Computed values

Task: estimate the r2SCAN+D3(BJ) result for C11H12FIN4O3 (P1, #1) (0.5 GPa).
Answer: mean electron effective mass 1.76 electron masses

Q: What does PBEsol+D3 give for CO2 (P4_2/mnm, #136) (4 GPa)?
A: The mean electron effective mass is 1.14 electron masses.

Task: estimate the rVV10+U+SOC result for BiNa3Sb2Sr3 (P-62m, #189).
Answer: mean electron effective mass 0.08 electron masses

Task: estimate the PBEsol result for ordered CdS0.25Se0.5Te0.25 (P-4m2, #115) (+1% [001] uniaxial strain).
Answer: mean electron effective mass 0.05 electron masses

Q: What does HSE06+D3 give for C14H12Cl6Si2 (P-1) (at 1.5 GPa)?
A: The mean electron effective mass is 1.67 electron masses.

Q: What does SCAN+rVV10 give for Al2O5Si (Cmcm, #63)?
A: The mean electron effective mass is 0.41 electron masses.

Q: What does r2SCAN give for CoSb2-type IrN2 (+1% [010] uniaxial strain)?
A: The mean electron effective mass is 1.50 electron masses.

Q: What does PBEsol give for PtS7Sn3Te (R3m, #160) (+2% [0001] uniaxial strain)?
A: The mean electron effective mass is 0.91 electron masses.

Task: estimate the r2SCAN result for ordered Mg0.4Cd0.4Zn0.2Se (Cm, #8).
Answer: mean electron effective mass 0.16 electron masses

Task: estimate the PBEsol result for ordered In0.625Ga0.375Se (Pm, #6).
Answer: mean electron effective mass 0.39 electron masses

Task: estimate the GLLB-SC result for BeCN2 (I-42d, #122) (+0.75% isotropic strain within the (001) plane) (remark: doubtful: the differences between the cells may be largely numerical noise or rounding).
Answer: mean electron effective mass 0.95 electron masses

Task: estimate the rVV10 result for C7H6P2 (P21).
Answer: mean electron effective mass 2.17 electron masses